Simulation summary

compound; symmetry; case; theory; remark; result
PbSb2O6; P-31m; neutral Sb vacancy, 27-atom cell, from the pure elements; PET-OMat-S (machine-learned potential); -; E_f 11.72 eV
In₃AlGa₂Se₆; #8; -; PBEsol+D3(BJ); doubtful: it relaxed to a cell whose proportions differ from the given one's by over 8%; m_h* (harmonic average over directions) 0.281 m_0
Ba₂CoCuO₆; #164; -; AM05; -; largest atomic spin magnetic moment 0.697 Bohr magnetons
BeCdHg2Zn4Se4Te4; Fmm2; -; PBE; -; m_e* 0.07 m_0